Simulation summary

formula, case, theory, remark, isotropic ¹⁷⁷Hf hyperfine coupling a [MHz], axial ¹⁷⁷Hf hyperfine coupling b (A∥ = a + 2b) [MHz]
monoclinic hafnium oxide, "W interstitial, charge -3, spin 1/2, about C1 symmetry, nucleus: Hf with 7 O at 2.10 to 2.27 Å and 1 W at 2.57 Å, 2.57 Å from the atom with the most spin", DD-PBE0 on HSE06 geometries, hardly checked against measurements for such a metal; this charge is never the stable one; the isotropic part lacks core polarization, 42.0, 6.55